Within r2SCAN+D4, the (11-20) facet of norsethite MgBaC2O6 (space group R-3m) (10.1 Å thick layer) is found to have an ionization energy of 6.88 eV.

An isolated sheet of rhombohedral GeSb2Se2Te2 (space group R3m) (thickness of 2 layers) was studied in HSEsol (remark: doubtful: the step to a band edge, which was taken from another method's bands, may not hold here), where its ionization energy equals 4.91 eV.

A (100) slab of AlVLi2O4 (~10 Å thick, indexed on the ordered crystal's axes, outermost V replaced by Co) was studied in PBEsol, where its ionization energy equals 3.61 eV.

The (010) facet of orthorhombic Ta2O5 (space group Cmmm) (6.6 Å thick layer) was studied in r2SCAN, where its ionization energy equals 5.88 eV.